[r2SCAN+D3(BJ)-ATM] orthorhombic H4O4P2Zn in Pmma, neutral Zn-site vacancy (V_Zn), 44-atom cell, from the pure elements: formation energy E_f = 7.3 eV
[rMS-RPBEl] trigonal Al3Zn2 in P-3m1, (11-20) surface plane, 9.8 Å film: work function Φ = 4.1 eV
[HSE06] orthorhombic Al2SbZr5 in Fmmm: electronic density of states near the Fermi level (within about 0.4 eV) = 0.791 states/eV per atom
[HSE06] trigonal AgMnSe2 in P-3m1: electronic density of states near the Fermi level (within about 0.2 eV) = 0.287 states/eV per atom, spin polarization around the Fermi energy = 99.93 %, max. atomic spin moment m_s = 4.356 μ_B
[PET-OMAD-S (machine-learned potential)] orthorhombic Al12NiRu in Amm2, neutral Al-site vacancy (V_Al) (next to 10 Al and 1 Ni), 42-atom cell, from the pure elements: formation energy E_f = -0.1 eV
[r2SCAN] tetragonal In7MgSr2 in P-4m2, neutral Sr on the Mg site (Sr_Mg), 40-atom cell: average nearest-neighbor outward relaxation at the defect site = 0.235 Å, maximum host-atom displacement Δr_max = 0.263 Å
[LDA] orthorhombic PtPu in Cmcm, (001) surface plane, 17.0 Å film: total magnetic moment per atom = 2.7 Bohr magnetons per atom
[LDA] orthorhombic AgO3Ru in Pmmm, neutral H interstitial (H_i), 30-atom cell: electronic density of states near the Fermi level (within about 0.4 eV) = 0.579 states/eV per atom